Computed values

| Formula | Symmetry | Theory | Remark | E<sub>mix</sub> (ref. BaHfSiO<sub>5</sub> and BaZrSiO<sub>5</sub>, both C2/c) [meV per atom] |
|---|---|---|---|---|
| Ba2 Hf1 O10 Si2 Zr1 | P-1 | vdW-DF | doubtful: the cell and its end members may not have kept one structure | -5.744 |